DFT results

formula, symmetry, system, functional, remark, result
an adlayer of HCOO on Ru(10-15), -, 1.35 nm² cell, rev-vdW-DF2, -, "electron work function at a surface coverage of 5.9 nm⁻² 4.01 eV; mean Bader partial charge summed over each adsorbate, at 5.9 adsorbates per square nanometer -0.57 e; electron work function at a surface coverage of 6.6 nm⁻² 3.82 eV; mean Bader partial charge summed over each adsorbate, at 6.6 adsorbates per square nanometer -0.57 e; electron work function at a surface coverage of 7.4 nm⁻² 3.73 eV; mean Bader partial charge summed over each adsorbate, at 7.4 adsorbates per square nanometer -0.59 e"
Si-terminated CoSi2(111) with an adlayer of SiH, -, 1.12 nm² cell, rev-vdW-DF2, -, "electron work function at a surface coverage of 0.9 nm⁻² 4.94 eV; mean Bader partial charge summed over each adsorbate, at 0.9 adsorbates per square nanometer 0.26 e; electron work function at a surface coverage of 2.7 nm⁻² 4.56 eV; mean Bader partial charge summed over each adsorbate, at 2.7 adsorbates per square nanometer 0.08 e; electron work function at a surface coverage of 5.4 nm⁻² 4.50 eV; mean Bader partial charge summed over each adsorbate, at 5.4 adsorbates per square nanometer 0.06 e"
MoP, P-6m2, "free-standing 0.84 nm thick (10-10) film, 6 atomic layers, unlike faces with the top one P-terminated, with 9.7 F atoms/nm² adsorbed in an ordered layer on the top face", RPBE on rescaled r²SCAN geometries, this method missed its lab check on elements' work functions, work function Φ averaged over both faces 4.88 eV
"initially bare Mo(110), after adsorbing 1.2 H per nm²", -, 0.84 nm² cell, rev-vdW-DF2//r²SCAN+rVV10, r2SCAN+rVV10 missed its lab check on level shifts, "electron work function 4.79 eV; work-function difference, modified minus unmodified surface 0.01 eV"